First-principles data

At the DFT (r2SCAN) level, YMo4N5 in Pbcm (without spin polarization) shows a volume of 12.1 Å3/atom.
According to DFT (r2SCAN), Fe2Co4AlGe in P4/mmm has a volume of 11.4 Å3/atom.
At the DFT-PBEsol level, Ni2Pd6Te in C2/m shows a ρ of 11.12 g/cm^3 and a D(EF) of 1.26 per eV per atom.
At the DFT (r2SCAN) level, Nb2Mn(110) surface in I4/mmm (without spin polarization) shows a WF of 4.30 eV.
At the r2SCAN+U level, FeTiO3F in Pc shows a maximum magnetic moment on an individual atom of 3.93 μB, a spontaneous magnetization of 0.00 T and a magnetic energy difference ΔE = E_other − EFM (lowest-energy other order) of -36 meV per magnetic atom.
At the DFT (r2SCAN) level, Sr2YBiSe5 in C2/m (without spin polarization) shows a ρ of 5.07 g/cm^3 and a cohesive energy Ec of 4.28 eV atom⁻¹.
At the DFT (r2SCAN) level, Sc11TiCo7B16(0001) surface in P6/mmm shows a specific surface energy of 1.83 J m-2.
According to DFT (r2SCAN), MnCo2Ir in Pmmm has a volume of 12.3 Å3/atom.
According to r2SCAN+U, BaNiInO4 in Cc has a ρ of 6.72 g/cm^3 and an energy above the convex hull of competing phases of 76 meV per atom.
At the DFT (r2SCAN) level, SiTe4 in P-4 shows a volume of 36.8 Å3/atom.
According to DFT (r2SCAN), BaCrMoTe4 in P1 (remark: the magnetic order is undecided) has a total magnetic moment per atom of 0.41 Bohr magnetons per atom.
At the DFT (r2SCAN) level, NbWMn2 in Fm-3m shows a heat of formation of 0.16 eV atom⁻¹.